First-principles data

Q: What does r2SCAN give for kuksite (Pb3Zn3(TeO6)(PO4)2)?
A: The G-modulus is 33.6 GPa, the Young modulus is 89.3 GPa, the Poisson's ratio σ is 0.33, the mass density is 6.44 g/cm3, the bulk modulus −V(∂P/∂V) is 85.4 GPa and the universal anisotropy is 0.05.
When it is measured, the density is 6.469 g/cm³ (trigonal, X-ray density, X-ray diffraction).

Q: What does r2SCAN give for rhombohedral scandium hafnium sulfide (ScHf4S8) in #166?
A: The unscreened Drude plasma energy is 3.79 eV, the minimum unscreened plasma energy over polarizations is 2.74 eV, the position of the lowest plasmon resonance is 20.31 eV, the solar absorptance α_s (opaque) is 63 %, the light transmittance τ_v of a 10 nm layer is 81 % and the width of the energy range where the principal components of Re ε differ in sign is 0.30 eV.

Q: What does r²SCAN+U give for Cs3VOF5 in I4mm?
A: The ab-plane effective electron mass is 7.8 mₑ and the electron effective mass m_e* along the c direction is 6.0 mₑ.

Task: estimate the r2SCAN result for cubic nickel nitride (Ni8N) in #225.
Answer: real permittivity ε′ at 633 nm -7.1 and ε_2 at 633 nm 20

Q: What does r²SCAN shifted to the HSE06 gap give for orthorhombic gadolinium yttrium oxide (GdYO3) in #62?
A: The n_∞ is 1.99, the electronic dielectric constant is 3.95, the real part of the complex refractive index at 589 nm is 2.02, the static electronic birefringence is 0.051, the optical anisotropy Δn (589 nm) is 0.053 and the ν_d is 40.

Q: What does r2SCAN give for rhombohedral HfTaCN in #160?
A: The ε″ (interband, 0.5 eV) is 62, the ε″ (interband, 0.75 eV) is 20, the ε″ (interband, 1 eV) is 7.4, the ε″ (interband, 1.25 eV) is 4.7, the ε″ (interband, 1.5 eV) is 26 and the ε″ (interband, 2 eV) is 9.6.

Q: What does r²SCAN+U give for triclinic manganese iron tin oxide (Mn2FeSnO6) in #1?
A: The electron effective mass in a direction tilted 20 degrees from the c axis is 1.7 mₑ, the effective electron mass at 4° to the [1−11] direction is 6.9 mₑ and the m_e* at 25° from the (010) plane normal is 15 mₑ.

Q: What does r2SCAN give for rhombohedral rubidium lanthanum iridium oxide (Rb2La2IrO7) in #167?
A: The formation energy relative to the convex hull is 0.0 meV/atom, the atomization energy per atom is 5.34 eV/atom, the mass density is 6.58 g/cm3 and the E_form (SOC) is -2.317 eV/atom.